Calculated properties

Calculations on the gas-phase reaction SnF4(NH2Me) → SnF4 + MeNH2 with a collision-limit estimate on r2SCAN-D4//PBE0-D3(BJ) (remark: not checked against measurements) yield an upper-bound log10 k(p→∞) at 200 °C, with k in s⁻¹ of 2.8, an upper-bound log10 k(p→∞) at 300 °C, with k in s⁻¹ of 5.4 and an upper-bound log10 k(p→∞) at 400 °C, with k in s⁻¹ of 7.2.
With DFT (PBEsol), we obtain for TiSrO3 in Pm-3m, No. 221 (Pm-3m perovskite, shear plane (110), shear direction [001], all other stresses zero) (remark: in r2SCAN the structure is unstable, or nearly so, even before it's strained) a true shear stress at a shear strain of 21% of 23.7 GPa, a true shear stress at a shear strain of 24.5% of 27.4 GPa, a true shear stress at a shear strain of 28% of 30.7 GPa, a true shear stress at a shear strain of 31.5% of 33.7 GPa, a true shear stress at a shear strain of 35% of 35.9 GPa and a true shear stress at a shear strain of 38.5% of 37.5 GPa.
Calculations on the Ru(Al) defect in corundum (Al2O3) (M_tot = 2 μ_B at q = -3, M_tot = 1 μ_B at q = -4, metastable state at q = -3) with HSE06 hybrid DFT (remark: one charge is never the lowest (negative U); an unsure charge correction; such values missed their lab check) yield a Franck–Condon shift dFC in charge state -3, from the geometry of charge state -4 of 2.97 eV.
With CCSD(T)//ωB97M-V, we obtain for the gas-phase reaction AlMe2Cl + H2O → AlMe2(OH) + HCl (remark: not checked against measurements; the saddle lies below the separated products; the reactants first form a complex; the barrier from the reactants' complex may be much higher) an enthalpy of activation at 298 K (one step, relative to separated reactants) of 1.0 kJ mol⁻¹.
With r2SCAN-D4/SMD//B3LYP-D4 with no outer waters, we obtain for the aqueous complexation reaction [Ge(OH)6]²⁻ + C4H6O6 = [Ge(C4H3O6)(OH)3]²⁻ + 3 H2O (ligand, in any protonation state: L-tartrate) (remark: not checked against measurements, and ωB97M-V/SMD's mean absolute error on binding constants is 8.1 log units) a log K at 25 °C of 28.1.
With optB88-vdW//rev-vdW-DF2, we obtain for the reaction CCH2CHC* → CCHCHC* + H* on Rh(211) (remark: not checked against measurements) an energy change of the surface reaction, each species adsorbed on its own of -0.25 eV.
Calculations on the Ga(Si) defect in 3C-SiC in F-43m, No. 216 (lowest formation energy configuration for each q) with r2SCAN meta-GGA (remark: not checked against measurements) yield a lowest principal elastic dipole moment at charge 0 (positive sign: defect expands the lattice) of 1.0 eV, an intermediate eigenvalue of the elastic dipole tensor in charge state 0 (positive for lattice expansion) of 8.5 eV and a maximum eigenvalue of the elastic dipole tensor Pij for q = 0 (positive = expansive) of 8.5 eV.
With scalar-relativistic Hartree-Fock, we obtain for an isolated neutral Tc–Cd atom pair (lowest electronic state found, head-on collision, vs. center-of-mass energy) (remark: not checked against measurements) a minimum interatomic separation R_min in a collision at 3 eV of 2.201 Å, a minimum interatomic separation R_min in a collision at 10 eV of 1.844 Å, a minimum interatomic separation R_min in a collision at 30 eV of 1.536 Å, a minimum interatomic separation R_min in a collision at 100 eV of 1.196 Å, a minimum interatomic separation R_min in a collision at 300 eV of 0.934 Å and a minimum interatomic separation R_min in a collision at 1000 eV of 0.700 Å.